[r2SCAN+rVV10] EuMgHg10Se4S8 (space group P1) (remark: the magnetic order is undecided): largest atomic moment = 6.69 μB, magnetisation = 0.13 T, lead of parallel spins over the best other order = 0.0 meV per magnetic atom
[r²SCAN] ReCoNi12Zn2 (space group P4/mmm): largest atomic moment = 2.09 μB, magnetisation = 0.36 T, size of the spin polarisation at Fermi level = 55 %, lead of parallel spins over the best other order = 15 meV per magnetic atom
[r2SCAN+U+rVV10] cobalt manganese scandium oxide (Co2MnSc6O12) (space group I41/amd) (remark: the magnetic order is undecided): largest atomic moment = 4.10 μB, magnetisation = 0.05 T, lead of parallel spins over the best other order = -3 meV per magnetic atom
[r2SCAN+U] NaTi7V7O24(SO4) (space group P1) (remark: the magnetic order is undecided): largest atomic moment = 1.54 μB, magnetisation = 0.23 T, lead of parallel spins over the best other order = -4 meV per magnetic atom
[r²SCAN] FeCo2Zn intermetallic (space group Fm-3m): largest atomic moment = 2.89 μB, magnetisation = 1.42 T, size of the spin polarisation at Fermi level = 65 %, lead of parallel spins over the best other order = 106 meV per magnetic atom
[PBEsol] sodium vanadium oxide (NaV2O5) (space group P21/m): largest atomic moment = 0.33 μB, magnetisation = 0.00 T, lead of parallel spins over the best other order = -3 meV per magnetic atom
[r²SCAN] GaTi32O16 (space group R3m): largest atomic moment = 0.44 μB, magnetisation = 0.01 T, size of the spin polarisation at Fermi level = 4 %, lead of parallel spins over the best other order = 20 meV per magnetic atom
[r²SCAN] Ga5Ti6O16 (space group R-3m) (remark: the magnetic order is undecided): largest atomic moment = 0.51 μB, magnetisation = 0.00 T, size of the spin polarisation at Fermi level = 0.00 %, lead of parallel spins over the best other order = -2 meV per magnetic atom
[r2SCAN+rVV10] tungsten molybdenum sulfide (W3Mo22S47) (space group P31m) (remark: the magnetic order is undecided): largest atomic moment = 1.42 μB, magnetisation = 0.02 T, lead of parallel spins over the best other order = 0.0 meV per magnetic atom
[r2SCAN+U+rVV10] Li4Cr5F30 (space group P-1) (remark: the magnetic order is undecided): largest atomic moment = 0.87 μB, magnetisation = 0.11 T, lead of parallel spins over the best other order = 1 meV per magnetic atom
[r²SCAN] CeAl4 intermetallic (space group Imma): largest atomic moment = 0.86 μB, magnetisation = 0.00 T, size of the spin polarisation at Fermi level = 0.00 %, lead of parallel spins over the best other order = -8 meV per magnetic atom
[r²SCAN] FeRh2Zn intermetallic (space group Fm-3m): largest atomic moment = 3.38 μB, magnetisation = 0.97 T, size of the spin polarisation at Fermi level = 18 %, lead of parallel spins over the best other order = 203 meV per magnetic atom